SnZn₂Ti₂ in Cmmm, fixed Sc₂Zn₂Sn cell by vdW-DF3-opt1 → mean density of states in a window of roughly ±0.2 eV centred on E_F 0.792 states/eV per atom
MgLaZn2Cd in I-4m2 by DFT-PBEsol → mean density of states in a window of roughly ±0.2 eV centred on E_F 0.812 states/eV per atom, single-crystal elastic constant C11 56.52 GPa, single-crystal elastic constant C12 73.84 GPa, single-crystal elastic constant C13 51.14 GPa, single-crystal elastic constant C33 90.51 GPa, single-crystal elastic constant C44 36.09 GPa
Sc2As in P4/nmm by BEEF-vdW → mean density of states in a window of roughly ±0.2 eV centred on E_F 0.818 states/eV per atom
RhPtGe in F-43m by DFT (LDA) → mean density of states in a window of roughly ±0.2 eV centred on E_F 0.356 states/eV per atom, average electron speed at the Fermi level 8.146 10⁵ m/s
ordered Ga₀.₇₅Al₀.₂₅P₀.₅Sb₀.₅ in P3m1 by rVV10 → mean density of states in a window of roughly ±0.2 eV centred on E_F 0.067 states/eV per atom
Y₃SbTe₂ in P3̄m1 by rMS-RPBEl → mean density of states in a window of roughly ±0.2 eV centred on E_F 0.484 states/eV per atom
TaNi5 in Cmmm by rev-vdW-DF2 → mean density of states in a window of roughly ±0.2 eV centred on E_F 0.798 states/eV per atom
TaC in P-62m, on the lattice of TaN by DFT-HSE06 → mean density of states in a window of roughly ±0.2 eV centred on E_F 0.358 states/eV per atom